First-principles data

When WHF2⁺ formation from gas-phase WH2F2 (e⁻ + WH2F2 → WHF2⁺ + H + 2e⁻) is calculated with CCSD(T)//ωB97X-D3(BJ) (remark: not checked against measurements; a ground state's spin is unsure), the minimum energy thermochemically required for the reaction at 0 K is 11.13 eV. When dissociative electron capture by gaseous MoHCl2 to give MoCl2 + H⁻ is calculated with PBE0-D3(BJ)//ωB97X-D3(BJ) (remark: not checked against measurements), the minimum energy thermochemically required for the reaction at 0 K is 1.80 eV. We ran PBE0-D3(BJ)//ωB97X-D3(BJ) on the gas-phase dissociative electron attachment e⁻ + SnH2(tBu) → SnH2⁻ + tBu (remark: not checked against measurements) and found that its minimum energy thermochemically required for the reaction at 0 K is 0.06 eV. When dissociative electron capture by gaseous Ru(CO)2(PF3) to form the Ru(CO)2⁻ anion and neutral PF3 is calculated with B2GP-PLYP-D3(BJ)//ωB97X-D3(BJ) (remark: not checked against measurements), the minimum energy thermochemically required for the reaction at 0 K is 0.32 eV. When the gas-phase ion-pair formation e⁻ + AuMe2 → AuMe⁺ + CH3⁻ + e⁻ is calculated with PBE0-D3(BJ)//ωB97X-D3(BJ) (remark: not checked against measurements), the minimum energy thermochemically required for the reaction at 0 K is 10.52 eV. When the gas-phase dissociative ionization e⁻ + InCl(NMe3) → In(NMe3) + Cl⁺ + 2 e⁻ is calculated with B2GP-PLYP-D3(BJ)//ωB97X-D3(BJ) (remark: not checked against measurements), the minimum energy thermochemically required for the reaction at 0 K is 17.47 eV. We ran r2SCAN-D4//ωB97X-D3(BJ) on the gas-phase ion-pair formation e⁻ + SiH(OH)2 → Si(OH)2⁺ + H⁻ + e⁻ (remark: not checked against measurements) and found that its minimum energy thermochemically required for the reaction at 0 K is 10.06 eV. We ran r2SCAN-D4//ωB97X-D3(BJ) on the gas-phase ion-pair formation e⁻ + TaH2Cl2 → TaHCl2⁺ + H⁻ + e⁻ (remark: not checked against measurements) and found that its minimum energy thermochemically required for the reaction at 0 K is 10.02 eV. We ran CCSD(T)//ωB97X-D3(BJ) on the gas-phase reaction e + CHFCl2 → CHFCl + Cl⁺ + 2e and found that its minimum energy thermochemically required for the reaction at 0 K is 16.31 eV. We ran B2GP-PLYP-D3(BJ)//ωB97X-D3(BJ) on dissociative electron capture by gaseous LaCl3(PH3) to form the LaCl3⁻ anion and neutral PH3 (remark: not checked against measurements) and found that its minimum energy thermochemically required for the reaction at 0 K is -0.66 eV. We ran r2SCAN-D4//ωB97X-D3(BJ) on WF4(OH)⁻ formation by electron attachment to gas-phase WF5(OH) with loss of a neutral fluorine atom (remark: not checked against measurements; a ground state's spin is unsure) and found that its minimum energy thermochemically required for the reaction at 0 K is 3.59 eV. When the dissociative (e,2e) ionization of gas-phase Ga(SiH3) to Ga⁺ and neutral SiH3 is calculated with r2SCAN-D4//ωB97X-D3(BJ) (remark: not checked against measurements), the minimum energy thermochemically required for the reaction at 0 K is 8.30 eV. We ran B2GP-PLYP-D3(BJ)//ωB97X-D3(BJ) on the gas-phase electron-impact dissociative ionization Mo(CO)2(PF3) + e⁻ → CO⁺ + Mo(CO)(PF3) + 2e⁻ (remark: not checked against measurements; a ground state's spin is unsure) and found that its minimum energy thermochemically required for the reaction at 0 K is 16.92 eV. We ran ωB97M-V//ωB97X-D3(BJ) on dissociative ionization of gaseous Ta(OH)4 to Ta(OH)3⁺ + OH + 2e⁻ by electron impact (remark: not checked against measurements) and found that its minimum energy thermochemically required for the reaction at 0 K is 10.71 eV. We ran CCSD(T)//ωB97X-D3(BJ) on the gas-phase dissociative ionization e⁻ + SiCl2(OEt) → SiCl(OEt) + Cl⁺ + 2 e⁻ (remark: not checked against measurements) and found that its minimum energy thermochemically required for the reaction at 0 K is 15.53 eV. We ran r2SCAN-D4//ωB97X-D3(BJ) on the gas-phase dissociative electron attachment e⁻ + HfMeCl → HfMe + Cl⁻ (remark: not checked against measurements) and found that its minimum energy thermochemically required for the reaction at 0 K is 1.75 eV. When the gas-phase dissociative ionization e⁻ + ReMe4 → ReMe3⁺ + CH3 + 2 e⁻ is calculated with ωB97M-V//ωB97X-D3(BJ) (remark: not checked against measurements), the minimum energy thermochemically required for the reaction at 0 K is 9.25 eV. When the gas-phase ion-pair process e⁻ + Fe(O2CH)2 → Fe(O2CH)⁺ + O2CH⁻ + e⁻ is calculated with ωB97M-V//ωB97X-D3(BJ) (remark: not checked against measurements), the minimum energy thermochemically required for the reaction at 0 K is 8.91 eV. We ran PBE0-D3(BJ)//ωB97X-D3(BJ) on the gas-phase dissociative electron attachment e⁻ + SnHI2 → SnI2 + H⁻ (remark: not checked against measurements) and found that its minimum energy thermochemically required for the reaction at 0 K is 0.61 eV. We ran CCSD(T)//ωB97X-D3(BJ) on HfF2⁺ formation from gas-phase HfOF2 (e⁻ + HfOF2 → HfF2⁺ + O + 2e⁻) (remark: not checked against measurements) and found that its minimum energy thermochemically required for the reaction at 0 K is 14.60 eV. When the gas-phase dissociative ionization e⁻ + ZrCl4(NCMe) → ZrCl3(NCMe) + Cl⁺ + 2 e⁻ (NCMe: acetonitrile) is calculated with PBE0-D3(BJ)//ωB97X-D3(BJ) (remark: not checked against measurements), the minimum energy thermochemically required for the reaction at 0 K is 17.55 eV. We ran B2GP-PLYP-D3(BJ)//ωB97X-D3(BJ) on dissociative ionization of gaseous SiO(OH)2 to SiO(OH)⁺ + OH + 2e⁻ by electron impact (remark: not checked against measurements) and found that its minimum energy thermochemically required for the reaction at 0 K is 14.44 eV. When the gas-phase dissociative electron attachment e⁻ + FeF2(CO)4 → FeF(CO)4⁻ + F is calculated with B2GP-PLYP-D3(BJ)//ωB97X-D3(BJ) (remark: not checked against measurements; the double hybrid and the other functionals disagree; a ground state's spin is unsure), the minimum energy thermochemically required for the reaction at 0 K is -1.06 eV. We ran B2GP-PLYP-D3(BJ)//ωB97X-D3(BJ) on the gas-phase electron-impact dissociative ionization Pd(CO)4 + e⁻ → CO⁺ + Pd(CO)3 + 2e⁻ (remark: not checked against measurements) and found that its minimum energy thermochemically required for the reaction at 0 K is 14.57 eV. We ran ωB97M-V//ωB97X-D3(BJ) on dissociative electron capture by gaseous InH2Br to give InH2 + Br⁻ (remark: not checked against measurements) and found that its minimum energy thermochemically required for the reaction at 0 K is 0.39 eV. When the gas-phase dissociative electron attachment e⁻ + TeMe(NHMe) → TeMe + NHMe⁻ is calculated with ωB97M-V//ωB97X-D3(BJ) (remark: not checked against measurements), the minimum energy thermochemically required for the reaction at 0 K is 1.51 eV. When the gas-phase ion-pair formation e⁻ + Mo(NtBu)2Cl2 → Mo(NtBu)2Cl⁺ + Cl⁻ + e⁻ is calculated with PBE0-D3(BJ)//ωB97X-D3(BJ) (remark: not checked against measurements), the minimum energy thermochemically required for the reaction at 0 K is 7.92 eV. When the gas-phase reaction e + AlCl2(OH) → AlCl(OH) + Cl⁺ + 2e is calculated with r2SCAN-D4//ωB97X-D3(BJ) (remark: not checked against measurements), the minimum energy thermochemically required for the reaction at 0 K is 17.96 eV. When Sb(OH)⁺ formation from gas-phase SbO(OH) (e⁻ + SbO(OH) → Sb(OH)⁺ + O + 2e⁻) is calculated with B2GP-PLYP-D3(BJ)//ωB97X-D3(BJ) (remark: not checked against measurements), the minimum energy thermochemically required for the reaction at 0 K is 12.77 eV. We ran ωB97M-V//ωB97X-D3(BJ) on the gas-phase ion-pair formation e⁻ + Sb(CF3)Cl2 → SbCl2⁺ + CF3⁻ + e⁻ (remark: not checked against measurements) and found that its minimum energy thermochemically required for the reaction at 0 K is 8.80 eV. We ran B2GP-PLYP-D3(BJ)//ωB97X-D3(BJ) on the gas-phase dissociative electron attachment e⁻ + InEt(hmds) → InEt⁻ + hmds (hmds: bis(trimethylsilyl)amido) (remark: not checked against measurements) and found that its minimum energy thermochemically required for the reaction at 0 K is 2.06 eV. When the gas-phase reaction e + SnClBr → SnCl + Br⁺ + 2e is calculated with ωB97M-V//ωB97X-D3(BJ) (remark: not checked against measurements), the minimum energy thermochemically required for the reaction at 0 K is 14.98 eV.